{"formula": "(100)-oriented orthorhombic NiCo₂Si₆ surface", "sg": "Immm", "case": "5.7 Å film", "xc": "DFT-PBE", "mean distance to the nearest neighbour [Å]": 2.307, "distance between the film's outermost nuclei [Å]": 3.815, "shortest distance between two atoms [Å]": 2.295}
{"formula": "tetragonal SiC", "sg": "I4̄m2", "case": "P_C, under +1% of biaxial strain in the (001) plane, 1 in 16", "xc": "DFT (LDA)", "remark": "doubtful: it includes the strain energy of another functional's geometry", "substitution energy [eV]": 1.62}
{"formula": "HfTa2Ge6", "sg": "C222", "xc": "DFT-r2SCAN", "volume [Å³ per atom]": 16.4}
{"formula": "monoclinic MoWS₂Se₂", "sg": "Pm", "case": "two-dimensional crystal, 2 layers", "xc": "r2SCAN+D3(BJ)", "remark": "doubtful", "ionization potential [eV]": 5.94}
{"formula": "hexagonal Ru₂Ba₃KO₉", "sg": "P6₃/mmc", "case": "neutral V_O (6-fold site), 30-atom cell", "xc": "DFT-r2SCAN", "calculated widest gap near the Fermi level [eV]": 0.214, "calculated gap between filled and empty levels [eV]": 0.000}
{"formula": "(112̄0)-oriented trigonal ZnSiN₂ surface", "sg": "P3m1", "case": "6.1 Å film", "xc": "DFT-r2SCAN", "surface energy [J/m²]": 1.22}
{"formula": "BaAlGe", "sg": "P-6m2", "case": "Ga substituting for Al, under +2.25% of biaxial strain in the (0001) plane (on the ordered crystal's own axes), 1 in 8", "xc": "DFT-PBE", "density of states within about 0.4 eV of the Fermi level [states/eV per atom]": 0.554}
{"formula": "trigonal Zn₅MgO₆", "sg": "P3m1", "case": "neutral V_Zn (site 3 of 5), 36-atom cell", "xc": "DFT-PBE", "mean outward shift of the defect site's first shell of neighbours [Å]": 0.289, "largest shift of a host atom [Å]": 0.386}
{"formula": "Ge3Si3N8", "sg": "Pm", "case": "neutral N vacancy (site 1 of 8), 28-atom cell", "xc": "DFT-PBE", "remark": "doubtful: the moment doesn't fit the electron count, so bands are partly filled on this k-mesh", "calculated widest gap near the Fermi level [eV]": 1.022, "calculated gap between filled and empty levels [eV]": 0.000}
{"formula": "(110)-oriented orthorhombic PtPdS₂ surface", "sg": "Pmm2", "case": "6.0 Å film", "xc": "DFT-PBEsol", "surface energy [J/m²]": 0.73}
{"formula": "rhombohedral InS", "sg": "R3m", "case": "two-dimensional crystal, 1 layer", "xc": "HSE06@PBE", "calculated band gap [eV]": 2.64, "measured": "bulk InS (β, orthorhombic, Pnnm): band gap 2.07 eV (indirect)"}
{"formula": "(110)-oriented tetragonal ZnCdTe₂ surface", "sg": "I4̄2d", "case": "11.1 Å film", "xc": "PW91", "remark": "doubtful: it includes the strain energy of another functional's geometry", "surface energy [J/m²]": 0.23}